Simulation summary

| Formula | Symmetry | System | Theory | Remark | Result |
|---|---|---|---|---|---|
| amorphous In-Zn oxide (In:Zn = 1:2) | - | O atom (neighbours Zn at 1.98 Å (which has 4 O), Zn at 1.99 Å (4 O), Zn at 2.00 Å (4 O), In at 2.08 Å (5 O); 2.38 Å from the defect) at an O vacancy (charge +2; the missing O was bonded to 2 In and 2 Zn; nearest metals In at 2.4 Å, Zn at 2.5 Å, Zn at 2.7 Å, In at 2.8 Å and Zn at 2.9 Å), 1 eV broadening, energy scale calibrated to ZnO's measured peak | LAK with a full core hole on r2SCAN geometries | such values missed their lab check; a learned potential made the glass; includes a lasting rearrangement of the glass | O K-edge absorption onset at a cross section of 0.25 Mb 531.48 eV; centroid energy of the O K-edge absorption spectrum between 528 and 548 eV 538.83 eV; O K-edge XAS peak position (1st of 5 peaks) 534.1 eV; energy of the 2nd of 5 peaks in the O K-edge XANES 535.9 eV; O K-edge absorption peak energy (3rd of 5 peaks) 537.7 eV; 4th peak energy in O K-XANES (of 5 peaks) 543.9 eV |
| perovskite CaTiO₃ supercell of 8 formula units with 1 Ti replaced by W and 1 Ca removed | - | most stable configuration found, fully relaxed cell, P1 symmetry | DD-PBE0 on r2SCAN+rVV10 geometries | not checked against measurements | computed Eg 3.51 eV |
| a-InGaZnO (In:Ga:Zn = 3:2:1) | - | Ga atom (bonded to 4 O; 2.43 Å from the defect) at interstitial H (charge +1; as a hydroxyl; nearest metals Ga at 2.2 Å, Ga at 2.4 Å, Zn at 2.5 Å, In at 3.0 Å and In at 3.0 Å) | HSE06 on r2SCAN geometries | such values missed their lab check; a learned potential made the glass | C_Q (e²qQ/h) of ⁷¹Ga 14.6 MHz |
| amorphous In-Zn oxide (In:Zn = 2:1) | - | H atom (neighbours Zn at 1.64 Å (which has 3 O), Zn at 1.75 Å (3 O); nearest O at 2.58 and 2.74 Å) at interstitial H (charge -1; as H on metal; nearest metals Zn at 1.6 Å, Zn at 1.8 Å, Zn at 2.9 Å, In at 2.9 Å and In at 3.1 Å) | HSE06 on r2SCAN geometries | such values missed their lab check, which had only other elements; a learned potential made the glass; usually not the lowest form at this charge | ²H quadrupolar coupling constant (C_Q) 0.068 MHz; asymmetry parameter η of the electric field gradient tensor 0.27 |
| a-InGaZnO₄ terminated by OH at an areal density of 6.9 nm⁻² | - | band of the bend of OH bonded to Ga and In (the higher in wavenumber of 2 such; one mode per cell) at the reacting site after the step O-SiH3* + H2O → O-SiH2(OH)* + H2 (earlier: SiH3(NiPr2) binds at O-H and loses NiPr2 as HNiPr2), 1.2 nm² supercell | r2SCAN+rVV10 | such values missed their lab check in r2SCAN+rVV10; one small patch, and a learned potential made the glass; the product may have lower forms | harmonic normal-mode frequency 1104 cm-1; vibrational wavenumber in the harmonic approximation with hydrogen exchanged for deuterium 811 cm-1 |
| C | Fd-3m | O on C's site next to S on C's site, charge +2 | r²SCAN | such values missed their lab check; one k-point can split like atoms by about 0.3 eV | initial-state C 1s core-level binding-energy shift relative to the perfect crystal, averaged over 3 atoms 1.9 Å from the defect center 3.55 eV; initial-state C 1s core-level binding-energy shift relative to the perfect crystal, averaged over 3 atoms 2.3 Å from the defect center 2.28 eV; initial-state C 1s core-level binding-energy shift relative to the perfect crystal, averaged over 2 atoms 2.6 Å from the defect center 1.93 eV; initial-state C 1s core-level binding-energy shift relative to the perfect crystal, averaged over 3 atoms 3.1 Å from the defect center 1.44 eV; mean C 1s BE shift vs. defect-free bulk in the initial-state approximation (3 atoms 3.5 Å from the defect centre, lower-valued of 2 groups at this distance) 1.32 eV; carbon 1s initial-state chemical shift in binding energy, referenced to the perfect lattice and averaged over the 2 atoms in the higher-valued of 2 distinct sets lying 3.5 Å from the centre of the defect 1.47 eV |
| gas-phase formation of GeH₂(NH₂)₂ and H₂ from GeH₃NH₂ and NH₃ by protonolysis | - | - | ωB97X-D3(BJ) | - | ΔSr(T = 298 K, P = 1 bar) -29.6 J/(mol K); zero-point energy difference (products minus reactants) -14.6 kJ mol⁻¹ |
| rutile germanium(IV) oxide | - | N-for-O substitution (N(O)), μ_tot(q = +3) = 0 μB, μ_tot(q = +2) = 1 μB | r²SCAN | it has rearranged away from the named sites; one charge is never the lowest (negative U); the same atoms are lower as another defect; one vibration describes it poorly; one charge would lose its carrier to a band; from an extrapolated curve; such values missed their lab check | HR factor, q = +3, starting at the q = +2 geometry 27; HR factor, q = +2, starting at the q = +3 geometry 110 |
| zincblende gallium monophosphide | F4̄3m, #216 | N–H defect pair (N(P)–Hᵢ), charge -1, C2v symmetry, local vibrational mode: the 4th highest of 6 | r²SCAN | the cell may be too small | isotopic shift in harmonic frequency on replacing the defect's ¹⁴N with ¹⁵N -16.5 cm-1 |
| the aqueous cleavage of the Ge-O bond of GeH3-OH by HF with H3O⁺ | - | 3 further explicit waters, etchant at 1 mol/L, its parts already together, associative path | ωB97M-V/C-PCM//B3LYP-D4 | this method missed its lab check | relative Gibbs energy of the pre-reactive complex (25 °C, separated reactants as zero) 6.2 kJ mol⁻¹ |
| cubic yttrium sesquioxide | Ia3̄, #206 | Si-for-Y substitution (Si(Y)), Y site with O coordination number 6 and average bond distance 2.28 Å, supercell moment 1 μB for charge 0, 0 μB for charge -1, metastable atomic arrangement for charge -1 | r²SCAN | one charge is never the lowest (negative U); a lower electronic state was found; one charge would lose its carrier to a band; such values missed their lab check | energy released on relaxing charge state 0 from the equilibrium geometry of charge state -1 to its own 0.80 eV; HR factor, q = 0, starting at the q = -1 geometry 22; effective phonon frequency ħΩ for charge state 0 in the 0/-1 configuration coordinate diagram 28 meV; energy released on relaxing charge state -1 from the equilibrium geometry of charge state 0 to its own 0.54 eV; HR factor, q = -1, starting at the q = 0 geometry 14; effective phonon frequency ħΩ for charge state -1 in the 0/-1 configuration coordinate diagram 25 meV |
| 4H-carborundum | - | Ru interstitial (Ruᵢ), 4H polytype, charge +1, spin 1/2, about Cs symmetry, nucleus: Si with 4 C at 1.78 to 2.02 Å and 1 Ru at 2.14 Å, 2.14 Å from the atom with the most spin | HSE | the isotropic part lacks core polarization | ²⁹Si principal hyperfine coupling constant (smallest in magnitude) 1.89 MHz; ²⁹Si hyperfine parameter A2 (principal values ordered by magnitude) 3.16 MHz; ²⁹Si A-tensor eigenvalue of greatest magnitude -17.0 MHz |